Computed values

RPBE//rev-vdW-DF2 predicts that TaBr4(ads) on TaSi2(10-12) with Si termination (remark: the same calculation in rev-vdW-DF2 missed its lab check) has an adsorption energy E_ads (negative = bound) of -1.41 eV and a reaction energy of formation from solid tantalum, gaseous HBr and gaseous H2 of -3.86 eV.
r²SCAN+rVV10 gives AlCl3 adsorbed on zinc-blende ZnS(110), with one H2S for each top Zn, a third of them split into SH and H (adsorbed as the whole molecule, 0.82 per square nanometre) (remark: not checked against measurements; counts from the monomer, though the vapour can be largely dimers) an adsorption energy (negative if bound) of -1.61 eV.
RPBE-D3//r²SCAN+rVV10 gives N2H4 adsorbed on Cl-terminated Si(100)-(2×1) with one Cl per dimer atom (adsorbed as the whole molecule, 0.85 per square nanometre) (remark: not checked against measurements) an adsorption energy (negative if bound) of -0.16 eV.
rev-vdW-DF2//r²SCAN+rVV10 gives chlorine adatom on the bare monoclinic WO3 (001) facet (areal density of adsorbates: 0.92 nm⁻²) (remark: not checked against measurements) an adsorption energy (negative if bound) of -0.68 eV and a ΔE_ads relative to ½ Cl2(g) of 0.73 eV.
rev-vdW-DF2//r²SCAN+rVV10 gives SiMe4 adsorbed on amorphous SiO2 with 4.1 Si-CH3 per nm² (adsorbed as the whole molecule, 0.69 per square nanometre) (remark: not checked against measurements; one small patch, and a learned potential made the glass) an adsorption energy (negative if bound) of -0.35 eV.
RPBE//rev-vdW-DF2 gives MoOCl4 adsorbed on Si-terminated t-MoSi2(112) (remark: the same calculation in rev-vdW-DF2 missed its lab check; the surface itself rearranges) an adsorption energy E_ads (negative = bound) of -1.55 eV and a formation energy referenced to solid Mo and gas-phase HCl, H2O and H2 of -2.23 eV.
rev-vdW-DF2//r²SCAN+rVV10 predicts that HfBr4/OH:4H-SiC(0001), with each top-layer Si bonded to a single OH (adsorbed as the whole molecule, 1.02 per square nanometre) (remark: not checked against measurements; an idealized termination) has an adsorption energy (negative if bound) of -0.55 eV.
RPBE-D3//r²SCAN+rVV10 predicts that PCl3 adsorbed on the fluorinated m-HfO2(-111) surface with a surface F density of 18.3 nm⁻² (adsorbed as the whole molecule, 0.76 per square nanometre) (remark: not checked against measurements; the surface is metastable, as it has a lower form) has an adsorption energy (negative if bound) of -0.26 eV.